Calculations on Zn on Sn's site next to Zn on Sn's site in rutile SnO2 (P42/mnm) (charge -3, spin 1/2, about Cs symmetry, nucleus: Sn with 6 O at 2.01 to 2.10 Å, 3.69 Å from the atom with the most spin) with PBEsol on HSE06 geometries (remark: a mean over unlike nuclei or directions; another electronic state than HSE06's; the isotropic part lacks core polarization) yield a ¹¹⁹Sn isotropic hyperfine parameter of 29.4 MHz and an A_dip(¹¹⁹Sn) (A∥ = A_iso + 2A_dip) of -0.65 MHz.
With DD-PBE0 on HSE06 geometries, we obtain for tin replacing hafnium (Sn_Hf) in hafnon (HfO4Si) (charge -1, spin 1/2, about D2d symmetry, nucleus: Sn with 8 O at 2.20 to 2.40 Å, part of the defect and with the most spin) (remark: this charge is never the stable one; the isotropic part lacks core polarization) a ¹¹⁹Sn isotropic hyperfine parameter of -33046 MHz and an A_dip(¹¹⁹Sn) (A∥ = A_iso + 2A_dip) of -7.47 MHz.
With DD-PBE0 on HSE06 geometries, we obtain for the tin–arsenic complex (Sn_Ga–As_Ga) in ZB AsGa (charge 0, spin 1/2, about Cs symmetry, nucleus: Sn with 4 As at 2.57 to 2.61 Å, part of the defect, 4.87 Å from the atom with the most spin) (remark: rough, as it's sensitive to the k-mesh; the isotropic part lacks core polarization) a ¹¹⁹Sn isotropic hyperfine parameter of 2.69 MHz and an A_dip(¹¹⁹Sn) (A∥ = A_iso + 2A_dip) of -2.89 MHz.
With PBEsol on HSE06 geometries, we obtain for the oxygen–tin complex (O_i–Sn_Hf) in monoclinic HfO2 (charge -1, spin 1/2, about C1 symmetry, nucleus: Sn with 7 O at 2.03 to 2.29 Å, part of the defect, 3.62 Å from the atom with the most spin) (remark: this charge is never the stable one; the isotropic part lacks core polarization) a ¹¹⁹Sn isotropic hyperfine parameter of -2.88 MHz and an A_dip(¹¹⁹Sn) (A∥ = A_iso + 2A_dip) of -0.58 MHz.
Calculations on tin replacing lanthanum (Sn_La) in hexagonal La2O3 (charge 0, spin 1/2, about C3v symmetry, nucleus: Sn with 4 O at 2.09 to 2.10 Å, part of the defect and with the most spin) with r2SCAN on HSE06 geometries (remark: this charge is never the stable one; the isotropic part lacks core polarization) yield a ¹¹⁹Sn isotropic hyperfine parameter of -14081 MHz and an A_dip(¹¹⁹Sn) (A∥ = A_iso + 2A_dip) of -206 MHz.